Calculated properties

Hg3 Sb1 (Pmm2), using the Ag3Sb cell parameters by DFT-LDA => DOS within ~0.2 eV of EF 0.406 states/eV per atom
ordered Ta0.5Nb0.5N (Imm2) by BLYP (remark: doubtful) => DOS within ~0.2 eV of EF 0.070 states/eV per atom